First-principles data

crystal  symmetry  system  theory  remark  result
YNiAl2  Cmcm, orthorhombic  r2SCAN-relaxed structure, a < c < b  LAK  -  Sharvin conductance per unit area through the (111) plane 0.482 ×10¹⁵ S/m²
α-Al2O3(0001), hydroxylated, 15.3 bridging OH groups/nm²  -  reaction O-H* + Hf(MeCp)2Me(OMe) → O-Hf(MeCp)2(OMe)* + CH4 (first ligand exchange), in-plane supercell area 1.37 nm²  ωB97M-V//r²SCAN+rVV10  not checked against measurements  precursor-state adsorption energy before reaction (negative = bound) -1.07 eV; ΔE_rxn from the separated reactants to the separated products -1.26 eV; E(separated products, best site found) − E(separated reactants) -2.02 eV; reaction energy from separated reactants to adsorbed products, before desorption -1.52 eV; energy required to desorb the gaseous product 0.26 eV
amorphous indium gallium zinc oxide with an atomic ratio of In:Ga:Zn = 1:1:2  -  O atom (neighbours Zn at 2.00 Å (which has 5 O), Zn at 2.05 Å (4 O), In at 2.10 Å (5 O), In at 2.12 Å (5 O); H at 2.23 Å; 2.23 Å from the defect) at interstitial H (charge -1; as H on metal; nearest metals Ga at 1.6 Å, Zn at 1.9 Å, Zn at 2.3 Å, In at 3.0 Å and Zn at 3.2 Å)  DFT-r2SCAN  such values missed their lab check; a learned potential made the glass; usually not the lowest form at this charge; includes a lasting rearrangement of the glass  ¹⁷O quadrupole coupling C_Q (eQV_zz/h) 3.18 MHz; quadrupole asymmetry parameter η 0.32
the gas-phase ligand exchange MoF6 + SiH2Cl2 → MoClF5 + SiH2ClF  -  -  transition-state theory with Eckart tunneling on PW6B95-D3(BJ)//ωB97X-D3(BJ)  not checked against measurements  log10 k_HPL at 100 °C (k in cm³/molecule/s) -28.4; log10 k_HPL at 200 °C (k in cm³/molecule/s) -25.5; log10 k_HPL at 300 °C (k in cm³/molecule/s) -23.6; log10 k_HPL at 400 °C (k in cm³/molecule/s) -22.3
gas-phase dissociative electron attachment e⁻ + MgEt(OH) → Mg(OH) + C2H5⁻  -  -  r²SCAN-D4//ωB97X-D3(BJ)  not checked against measurements  0 K thermochemical threshold energy 2.53 eV
wurtzite Al0.75Sc0.25N in which Be replaces 4.17% of the cations and O replaces 4.17% of the anions  -  zero stress, single Al34Sc12Be2N46O2 SQS, monodomain state  DFT-PBEsol  not checked against measurements  stress-form piezoelectric constant (e33) 2.44 C/m²; stress-form piezoelectric constant (e31) -0.69 C/m²; stress-form piezoelectric constant (e15) -0.26 C/m²; effective e31 of a clamped film -2.10 C/m²
the gas-phase dissociative ionization e⁻ + IrCp(CO)(NCMe) → IrCp(CO)⁺ + MeCN + 2 e⁻  -  NCMe: acetonitrile  ωB97M-V//ωB97X-D3(BJ)  not checked against measurements  0 K thermochemical threshold energy 8.45 eV
V_Si near the interface of SiO2 on the polar faces of 4H-SiC  -  in 4H-SiC, 1.3 Å from C-face SiO2/4H-SiC(000-1) interface 2, site coordinated by 4 C  TASK  one site in one model; the defect moves or rebonds away from this site; the same calculation in HSE06 missed its lab check  trap energy ET − EV for the +2/+1 transition, with EV of 4H-SiC 0.95 eV; trap energy ET − EV for the +1/-1 transition, with EV of 4H-SiC 2.32 eV
NiCl2(10-14) with one added NiCl2 unit  -  reaction Ni* + Cl* + Hacac(g) → Ni(acac)* + HCl(g) at the added Ni atom (originally bonded to 4 Cl), 1.44 nm² cell  rev-vdW-DF2//r²SCAN+rVV10  not checked against measurements  ΔE_uptake of the ligand -0.57 eV
AlMe2Cl adsorbed on amorphous SiO2 with 4.1 OH per nm²  -  molecular adsorption, coverage 0.69 nm⁻²  ωB97M-V//r²SCAN+rVV10  the same calculation in r2SCAN+rVV10 missed its lab check; one small patch, and a learned potential made the glass; the surface is metastable, as it has a lower form  energy of adsorption from one-half of an isolated [(CH3)2AlCl]2 molecule -0.82 eV
elementary step CH2CHCHCH2O* + * → CH2CHCHCHO* + H* on Rh(211)  -  -  optB88-vdW//rev-vdW-DF2  the same calculation in rev-vdW-DF2 missed its lab check  reaction barrier measured from the adsorbed reactant 0.45 eV
TaCp(CO)4 adsorbed on Al-terminated Al3Ta(110)  -  -  detailed balance with unit sticking on rev-vdW-DF2  this method missed its lab check on binding energies  log10 of the thermal desorption rate constant k_des in s⁻¹ at 200 °C 9.7; log10 of the thermal desorption rate constant k_des in s⁻¹ at 300 °C 11.2; log10 of the thermal desorption rate constant k_des in s⁻¹ at 400 °C 12.3
the reaction N2* → 2 N* on Mo(110) precovered with 10.7 F per nm²  -  1.12 nm² cell  rev-vdW-DF2  the layer has a lower arrangement that the search missed; the layer rearranges into a higher form than its reference, and a lower one may exist  N···N distance in the TS, breaking bond 1.86 Å; ν_imag of the transition state (magnitude, slab frozen) 549 cm^-1; total net Bader charge of the adsorbed species in the TS geometry -1.72 e; zero-point energy contribution to the forward activation barrier -0.05 eV
atomic iodine overlayer on ZrSi2(021) (Si termination, c < a < b)  -  slab cell with a surface area of 0.92 nm²  harmonic free energies on optB88-vdW//rev-vdW-DF2  not checked against measurements; rough, and ignores reactions; a lower bound, as no denser layer was counted  equilibrium coverage at 200 °C and 10 Pa I2 6.6 per nm²; equilibrium coverage at 300 °C and 10 Pa I2 6.6 per nm²; equilibrium coverage at 400 °C and 10 Pa I2 6.6 per nm²
4H-silicon carbide  P6_3mc, hexagonal  interstitial Mg, 4H structure, charge state +2, electron-phonon scattering not included, defect density 1e20 cm^-3  PBEsol (partly with r²SCAN force constants) + T-matrix and Boltzmann transport  the same calculation in r2SCAN missed its lab check on dopants that give free carriers; the defect's scattering is probably a little low; from a small supercell, whose images affect the defect strongly  mean phonon relaxation rate due to defect scattering at 2 THz 0.13 ns⁻¹; mean phonon relaxation rate due to defect scattering at 3 THz 0.70 ns⁻¹; mean phonon relaxation rate due to defect scattering at 4 THz 2.4 ns⁻¹; mean phonon relaxation rate due to defect scattering at 6 THz 17 ns⁻¹; mean phonon relaxation rate due to defect scattering at 8 THz 120 ns⁻¹; mean phonon relaxation rate due to defect scattering at 12 THz 160 ns⁻¹
the gas-phase silylation SiH(CH3)3 + SiH4 → CH3SiH(CH3)SiH3 + CH4  -  -  r²SCAN-D4//ωB97X-D3(BJ)  not checked against measurements  298 K reaction enthalpy -1.1 kJ mol⁻¹